Calculated properties

Q: What does r²SCAN give for a Na$_\text{V}$ center in cubic VIr$_{3}$ in Pm$\bar{3}$m (1 in 8)?
A: The average DOS within approximately ±0.4 eV of the Fermi level is 0.607 states/eV per atom.

Task: estimate the r²SCAN result for a V$_\text{Au}^{0}$ center (8-fold site) in hexagonal BaAu$_{4}$In$_{6}$ in P$\bar{6}$m2 (33-atom cell).
Answer: average DOS within approximately ±0.4 eV of the Fermi level 0.357 states/eV per atom

Q: What does TM give for monoclinic HfTiMo$_{2}$N$_{2}$ in Pm?
A: The average DOS within approximately ±0.4 eV of the Fermi level is 0.457 states/eV per atom.

Task: estimate the vdW-DF result for a Pt$_\text{Ir}$ center in trigonal SrLaIr$_{2}$Ga$_{2}$ in P$\bar{3}$m1 (1 in 8).
Answer: average DOS within approximately ±0.4 eV of the Fermi level 0.584 states/eV per atom

Q: What does PBEsol+DMFT give for a F$_\text{O}$ center in tetragonal CuO (copper monoxide) in P4$_{2}$/mmc (25% F)?
A: The largest long-lived d-shell local moment in the paramagnetic state is 0.496 μ_B and the instantaneous d-shell moment (maximum over sites) is 0.799 μ_B.

Task: estimate the GFN1-xTB (tight binding) result for Cl substituting for S (4-fold site) in Zr5S8 in R-3m (1 in 32) (remark: doubtful: it relaxed to a cell whose proportions differ from the given one's by over 8%).
Answer: average DOS within approximately ±0.4 eV of the Fermi level 2.351 states/eV per atom

Task: estimate the HSE result for a film with its surfaces parallel to the (10$\bar{1}$0) planes of Zr$_{8}$NO$_{2}$ (about 12 Å thick (on the ordered crystal's own axes), with C for the outermost O).
Answer: computed bandgap 0.00 eV

Q: What does HSE give for the (110) surface of MgHf4Zn5 in P4/mmm (9.1 Å film)?
A: The vacuum work function is 4.17 eV.

Task: estimate the GGA-PBEsol result for a (11$\bar{2}$0) slab of trigonal CsCrVCl$_{6}$ in P312 (6.2 Å film).
Answer: E$_{surf}$ 0.24 J/m^2

Q: What does MS0 give for a (11$\bar{2}$0) slab of rhombohedral BaNiCu$_{2}$ in R3m (6.3 Å film) (remark: doubtful: it includes the strain energy of another functional's geometry)?
A: The E$_{surf}$ is 0.93 J/m^2.

Task: estimate the SevenNet-0 (machine-learned potential) result for a neutral Cu vacancy (5-fold site) in K2Y4Cu4Se9 in C2/m (38-atom cell, from the pure elements).
Answer: formation enthalpy 0.00 eV

Q: What does GGA-PBEsol give for ZnMoO4 in P2/c?
A: The ΔE$_{f}$ is -1.85 eV atom⁻¹.
In the lab, ZnMoO4 (P-1) shows a formation enthalpy of -1139.7 kJ/mol.

Q: What does GGA-PBEsol give for a V$_\text{P}^{0}$ center (8-fold site) in hexagonal Co$_{7}$P$_{4}$ in P$\bar{6}$m2 (33-atom cell)?
A: The average outward movement of the atoms coordinating the defect site is -0.226 Å and the maximum host-atom displacement Δr$_{max}$ is 0.870 Å.

Task: estimate the LDA result for a (001) slab of orthorhombic Ni$_{3}$Al (trinickel aluminide) in Pmmn (4.3 Å film).
Answer: vacuum work function 4.95 eV

Q: What does HISS give for a (100) slab of tetragonal Pb$_{5}$Se$_{4}$Te in I4/mmm (8.7 Å film)?
A: The computed bandgap is 1.50 eV.

Q: What does HSE give for Fe9Al8In4 in P1 (remark: doubtful: it includes the strain energy of another functional's geometry)?
A: The alloy formation enthalpy from the C2/m parent compounds Fe$_{3}$Al$_{4}$ and Fe$_{3}$In$_{4}$ is 43.05 meV per atom.